Within PBE, HfTiN (100) (Pmn2_1) (7.9 Å thick film) is found to have a surface energy of 2.4 J/m².
In on the Ga site (InGa) (next to 3 As and 1 P) in GaAlPAs (P3m1) (1 in every 8 substituted) was studied in r²SCAN+D3(BJ) (remark: doubtful: it includes the strain energy of another functional's geometry), where its substitution energy equals 0.5 eV.
In experiments on undoped WO3 (P21/c), the band gap is 2.7 eV. A neutral O vacancy (site 6 of 6) in monoclinic WO3 (P21/c) (32-atom cell) was studied in PBEsol (remark: doubtful: the cell isn't fully relaxed), where its calculated widest gap near the Fermi level equals 0.982 eV and its calculated gap between filled and empty levels equals 0.000 eV.
Within PBE0, a neutral As monovacancy (VAs) (site 2 of 2) in Al5P3As2 (Cm) (30-atom host supercell) is found to have a calculated widest gap near the Fermi level of 0.742 eV, a calculated gap between filled and empty levels of 0.000 eV and a largest spin moment on one atom of 0.088 μB.
Within PET-OMat-S (machine-learned potential), Hf2VC3 (C2/m) is found to have a bulk modulus of 244 GPa.
Within PBE, a (111) slab of nickel disilicide (ca. 12 Å thick, outermost silicon exchanged for titanium) is found to have a net magnetic moment of 0.0 μB per atom.
Within optB88-vdW, Al on the Ge site (AlGe) (site 2 of 3) in W4Ge3Si5 (Amm2) (1 in every 6 substituted) is found to have a density of states within about 0.4 eV of the Fermi level of 0.209 states/eV per atom.
Within PBEsol, Bi substituting for Se (site 3 of 4) in Hf3ZrSe8 (P2/m) (1 in 16) (remark: doubtful) is found to have a net spin moment of the cell of 0.438 μB and a largest spin moment on one atom of 0.191 μB.
A neutral Te monovacancy (VTe) (site 7 of 7) in Mo4SeTe7 (Pm) (24-atom simulation cell, with respect to the elemental phases) was studied in r²SCAN (remark: doubtful: it includes the strain energy of another functional's geometry), where its formation energy equals 2.8 eV.
lithium indate (I4_1/amd) was studied in PBEsol, where its formation energy equals -1.8 eV per atom.
Within WC, C14 SrMg2 (10-10) (P6_3/mmc) (16.7 Å thick film) is found to have a work function of 2.8 eV.
A sheet of TiS2 (P-3m1) (1 layer) was studied in PBE+D3(BJ), where its work function equals 5.7 eV.
Within GFN1-xTB (tight binding), Ge7C (P3m1) is found to have a density of states within about 0.4 eV of the Fermi level of 0.164 states/eV per atom.
Within PBEsol, a neutral Mo monovacancy (VMo) in A15 Mo3Os (32-atom host supercell) is found to have a density of states within about 0.4 eV of the Fermi level of 0.924 states/eV per atom.
WMoP2I2 (Pmc2_1) was studied in optB88-vdW, where its calculated band gap equals 0.0 eV.
Within PBEsol, Ge2N2O (010) (Cmc2_1) (5.8 Å thick film) is found to have an electron affinity of 4.9 eV.
When Al0.5In0.5N (alloy, wurtzite, P63mc) is measured, the optical gap is 2.56 eV (film, sputtered on sapphire, degenerate n-type 10^20-10^21 cm-3, Burstein-Moss shifted). AlInN2 (Pmc2_1) was studied in PBE, where its calculated band gap equals 1.4 eV.
Si on the Al site (SiAl) in TiTaAlC (P-3m1) (1 in every 8 substituted) was studied in PBEsol (remark: doubtful: it includes the strain energy of another functional's geometry), where its substitution energy equals -0.3 eV.
Pb on the Al site (PbAl) (6-fold site) in aluminum(III) oxide (R3m) (1 in every 14 substituted) was studied in LDA, where its net spin moment of the cell equals 0.915 μB and its largest spin moment on one atom equals 0.232 μB.
A neutral O monovacancy (VO) (site 3 of 4) in CdZn3O4 (P3m1) (32-atom simulation cell, with respect to the elemental phases) was studied in LDA, where its formation energy equals 2.1 eV.
A neutral S monovacancy (VS) (next to 2 Ge and 1 Sn) in SnGeSSe (Pm) (32-atom simulation cell, with respect to the elemental phases) was studied in PBEsol (remark: doubtful: it includes the strain energy of another functional's geometry), where its formation energy equals 2.1 eV.
Within PBE, the (010) surface of In2GaAsSb2 (Imm2) (6.7 Å film) is found to have a work function of 4.6 eV.
S on the P site (SP) (site 1 of 2) in Al4P2AsSb (R3m) (1 in every 8 substituted) was studied in PBEsol+D3, where its calculated gap between filled and empty levels equals 0.000 eV.
WMo (010) (Cmmm) (8.9 Å thick film) was studied in PBEsol, where its surface energy equals 3.3 J/m².